crystal; space group; functional; remark; result
Ba3ZnSb2O9; P63/mmc; r2SCAN; -; "pressure coefficient of the band gap dE_g/dP 73.2 meV/GPa; calculated band gap volume deformation potential -8.44 eV; calculated derivative of the smallest direct gap with respect to ln V -8.44 eV; bulk modulus B 115 GPa"
Li3DyHo2Te6; C2/m; HSE06; 4f levels left out; "calculated minimum direct band gap 2.23 eV; calculated electronic band gap Eg with SOC included 1.25 eV; calculated smallest direct gap including spin–orbit coupling (SOC) 2.11 eV"
Pt6ZnBi; P4/mmm; r2SCAN; -; "real dielectric function ε1(633 nm) 5.6; imaginary permittivity ε″ at 633 nm 41"
La2Ni3RhSn4; P-4m2; r2SCAN; -; "La 5d orbital occupancy per atom 2.2; La 5d-band center vs. EF (occupied states) -2.39 eV; La 4f orbital occupancy per atom 0.2; La 4f-band center vs. EF (occupied states) -1.64 eV; Ni 3d orbital occupancy per atom 8.9; Ni 3d-band center vs. EF (occupied states) -1.86 eV"